First-principles data

We ran optB88-vdW//r²SCAN+rVV10 on (1-ethyl-1,4-cyclohexadiene)(ethylbenzene)ruthenium adsorbed on a full inhibitor layer of trimethoxy(propyl)silane (bound by Si(nPr)(OMe)3 + H* → SiC5H13O2* + CH4O; 2.8 per nm²), less one molecule per cell, on amorphous SiO2 with 4.1 OH per nm² (1.45 nm² cell) (remark: not checked against measurements; one patch of a glass that a learned potential made; the slab has a lower form) and found that its adsorption energy for molecular (undissociated) adsorption, negative if favorable is -1.34 eV.

When an In atom (neighbours O at 2.10, 2.17, 2.20, 2.23, 2.24 and 2.32 Å; nearest metal Zn at 2.96 Å; 2.81 Å from the defect) at interstitial H (charge +1; as a hydroxyl; nearest metals Zn at 2.4 Å, Zn at 2.5 Å, Ga at 2.6 Å, In at 2.8 Å and Zn at 2.8 Å) in a-InGaZnO4 obtained at a quenching rate of 270 K ps⁻¹ is calculated with r²SCAN ΔSCF (remark: not checked against measurements; a learned potential made the glass; includes a lasting rearrangement of the glass; without the cell's charged background, about 0.2 eV higher per unit of positive charge), the In 3d core-level shift (CLS) from the mean In binding energy in the pristine film is 0.17 eV.

We ran PBE0-D3(BJ)//ωB97X-D3(BJ) on the gas-phase dissociative electron attachment e⁻ + ClO2F → ClO2 + F⁻ (remark: not checked against measurements) and found that its 0 K thermochemical threshold energy is -1.16 eV.

We ran scalar-relativistic r²SCAN on an isolated pair of neutral P and Ge atoms (lowest electronic state found, spin-unrestricted) and found that its net number of unpaired electrons at 0.5 Å is 1, its net number of unpaired electrons at 0.6 Å is 1, its net number of unpaired electrons at 0.7 Å is 1, its net number of unpaired electrons at 0.8 Å is 1, its net number of unpaired electrons at 0.9 Å is 1 and its net number of unpaired electrons at 1 Å is 1.

When CCHCHCCCHO_ads on molybdenum (111) is calculated with r²SCAN+rVV10//rev-vdW-DF2 (remark: the same calculation in rev-vdW-DF2 missed its lab check), the formation energy (gas-phase references: CH4, H2O, H2) is 5.60 eV.

We ran PBEsol on HSE06 geometries on interstitial Zr in monoclinic ZrO2 (P21/c) (charge +1, spin 1/2, about C1 symmetry, nucleus: Zr with 7 O at 2.06 to 2.33 Å and 1 Zr at 2.57 Å, 2.57 Å from the atom with the most spin) and found that its Voronoi atomic spin population ρ is 0.057 electrons.

When S_C in 4H-silicon carbide (P63mc) (4H polytype, hexagonal C site, neutral charge state, defect concentration 1 × 10²⁰ cm⁻³, orientationally averaged) is calculated with HSE06 (partly with r²SCAN force constants) + T-matrix and Boltzmann transport (remark: the same calculation in r2SCAN missed its lab check; from a small supercell, whose images affect the defect strongly), the lattice thermal conductivity κL at 200 K is 469 W m⁻¹ K⁻¹, the lattice thermal conductivity κL at 400 K is 182 W m⁻¹ K⁻¹ and the lattice thermal conductivity κL at 600 K is 118 W m⁻¹ K⁻¹.

We ran PBEsol ΔSCF on r²SCAN+rVV10 geometries on an F atom (bonded to C, and to Si of the surface) of intact adsorbed CH3F on bare Si(100), with buckled dimers (p(2×2)) (coverage 0.85 per nm²) (remark: not checked against measurements; less sure, as electrons probably drifted into a level that the hole pulls down) and found that its ΔEB(F 1s) relative to C-bonded F in CH3F gas is -0.59 eV.

We ran r²SCAN+rVV10 on the reaction HfCp(NMe2)3 → C11H22HfN3* + H* (by C-H scission; HfCp(NMe2)3 = (cyclopentadienyl)tris(dimethylamido)hafnium) at a full inhibitor layer of methanesulfonic acid (bound by MeSO3H → CH3SO3* + ½ H2; 5.4 per nm²), less one molecule per cell, on clean Cu(111) (lateral cell area: 1.48 nm²) (remark: an unconfirmed saddle; the inhibitors move aside, over an unknown barrier; the reference layer relaxed to a lower form) and found that its reacting C-H distance at the transition state is 1.53 Å, its reacting H-Cu distance at the transition state is 2.13 Å and its reacting C-Cu distance at the transition state is 3.28 Å.

When an O vacancy near the interface of amorphous Al2O3 on amorphous In3GaZn2O8 (0.6 Å into the amorphous In3GaZn2O8 from interface 2, total charge 0, reaction: the O vacancy + H2 → 2 H on its cations) is calculated with HSE06 hybrid DFT (remark: one path at one site in one model; an end point may not be fully relaxed; the path dips below its end; the products have a lower arrangement; not checked against measurements), the reverse reaction barrier is 1.07 eV and the energy of reaction (final minus initial state) is -0.46 eV.

When W on Ga's site with added H near the interface of amorphous Al2O3 on amorphous InGaZnO4 (6.7 Å into the amorphous InGaZnO4 from interface 1) is calculated with r2SCAN meta-GGA (remark: one site in one model; this method missed its lab check), the equilibrium O-H bond length, charge state +4 is 0.972 Å, the harmonic O-H stretching-mode wavenumber (q = +4) is 3652 cm^-1, the fundamental O-H stretch frequency (anharmonic), charge state +4 is 3470 cm^-1, the harmonic O-D stretch wavenumber at charge state +4 is 2659 cm^-1 and the anharmonic ν(O-D), q = +4 is 2562 cm^-1.

When an O atom (bonded to 2 In and 2 Zn; 2.90 Å from the defect) at interstitial H (charge +1; as a hydroxyl; nearest metals Zn at 2.3 Å, Zn at 2.5 Å, In at 2.5 Å, In at 2.7 Å and In at 2.9 Å) in amorphous In-Ga-Zn-O (In:Ga:Zn = 5:1:6) is calculated with LAK on r²SCAN geometries (remark: such values missed their lab check; a learned potential made the glass), the ¹⁷O quadrupolar coupling constant C_Q is 2.02 MHz.

We ran HSE06-D3(BJ)//r²SCAN+rVV10 on the reaction Ga(acac)* + Hacac(g) → Ga(acac)2* + H* (on O) at a top Ga atom (originally bonded to 3 O) on bare β-Ga2O3(010) (1.37 nm² cell) (remark: not checked against measurements; a state may be metastable; crowded by its periodic images; the surface is metastable, as it has a lower form) and found that its reaction energy ΔE for taking up the ligand is -2.81 eV.

We ran ωB97M-V/C-PCM//B3LYP-D4 on the aqueous cleavage of the B-N bond of B(NH2)(OH)-NHB(NH2)2 (a cluster model of boron nitride) by OH⁻ (plus 3 explicit H2O, etchant conc. 1 M, proceeding associatively) (remark: this method missed its lab check) and found that its Gibbs free energy barrier at 25 °C (largest rise from the reactants or any preceding minimum) is 84.9 kJ/mol and its log₁₀(k_TST/s⁻¹) per bond (25 °C, [etchant] = 1 M) is -2.1.

We ran r²SCAN+rVV10 on the reaction Mg* + 2 Cl* + Hhfac(g) → Mg vacancy + MgCl(hfac)(g) + HCl(g) at a top Mg atom (originally bonded to 5 Cl) on MgCl2 surface with (10-14) orientation (lateral cell area of 1.56 nm²) (remark: this method missed its lab check on which materials etch) and found that its overall ΔE per removed atom is 2.68 eV.

When Pd2Be (I4/mmm) ((101) top surface, current along [010], single crystal with fully diffuse surfaces) is calculated with r²SCAN + a Boltzmann size-effect model (remark: not checked against measurements; its bulk resistivity comes from a calculation that missed its lab check), the square-wire resistivity at 295 K and 5 nm linewidth is 15.0 μΩ cm, the square-wire resistivity at 295 K and 10 nm linewidth is 9.10 μΩ cm and the square-wire resistivity at 295 K and 20 nm linewidth is 6.02 μΩ cm.

When an isolated neutral Li–Zr atom pair (sign convention: + for a positive Zr end, state: lowest found) is calculated with scalar-relativistic r²SCAN, the μ at 2.4 Å separation is -1.89 D.

When the reaction HCl(g) → HCl(surface, split or whole) on rearranged form of bare monoclinic HfO2(001), after adsorbing 5.7 HCl per nm² (1.05 nm² cell) is calculated with HSE06//r²SCAN+rVV10 (remark: not checked against measurements; a rebuilt layer, which a real surface needn't reach), the mean differential reaction energy over the range from zero to this coverage is -1.40 eV and the ΔEr averaged over the coverage interval starting at 2.8 nm⁻² and ending at this coverage is -0.99 eV.

We ran r²SCAN+rVV10//rev-vdW-DF2 on the reaction SiH4* → SiH3* + H* on Ru(0001) precovered with 1.9 acac per nm² (1.59 nm² cell, acac: acetylacetonate) (remark: the same calculation in rev-vdW-DF2 missed its lab check on clean surfaces' barriers) and found that its ETS relative to the gas-phase reactant is -2.99 eV.

We ran DD-r²SCAN on In_Ga–v_N in hexagonal gallium nitride (total magnetic moment 0 μB for q = +1 and 1 μB for q = 0) (remark: such values missed their lab check) and found that its emission FWHM at 0 K for hole capture in charge state 0 is 0.39 eV.

When Ni_Ti in titanium trialuminide (Al3Ti) (I4/mmm) (D0₂₂ phase) is calculated with RPBE (remark: not checked against measurements), the relative formation energy of Ni (most stable site = 0) under extreme Al-rich conditions, at which a native defect forms at no energy cost is 0.00 eV, the relative formation energy of Ni (most stable site = 0) under extreme Ti-rich conditions, at which a native defect forms at no energy cost is 1.00 eV and the E_f − E_f,min for Ni sites at mid-range chemical potentials is 0.00 eV.

When the aqueous Si(OSiH3)3-OH + HF2⁻ reaction (Si–O cleavage, SiO2 cluster model) (plus 3 explicit H2O, etchant conc. 1 M, proceeding associatively) is calculated with ωB97M-V/C-PCM//B3LYP-D4 (remark: this method missed its lab check), the Gibbs free energy barrier at 25 °C (largest rise from the reactants or any preceding minimum) is 52.3 kJ/mol and the log₁₀(k_TST/s⁻¹) per bond (25 °C, [etchant] = 1 M) is 3.6.

When the perovskite phase of GdScO3 (film orientation: (001), biaxial strain: +2%, SG: P21/m, axes: pseudocubic, a ≤ b) is calculated with DFT (PBEsol) (remark: the same calculation in r2SCAN+rVV10 missed its lab check; r2SCAN+rVV10 missed a lab check of how strain shifts anatase's soft mode), the ω_soft (E ∥ a) is 93 cm^-1, the soft-mode frequency along the b axis is 120 cm^-1, the soft-mode frequency along the c axis is 166 cm^-1, the soft-mode fraction of the ionic dielectric constant along a is 0.10, the soft-mode fraction of the ionic dielectric tensor component ε_ion,bb is 0.50 and the Δε_soft/ε_ion along c is 0.18.

We ran r²SCAN+rVV10 on wurtzite GaN with Be on 4.17% of the cation sites and O on 4.17% of the anion sites (cell and ions relaxed to zero stress, single Ga46Be2N46O2 SQS cell) (remark: not checked against measurements) and found that its √(C33^D/ρ) is 8.20 km/s.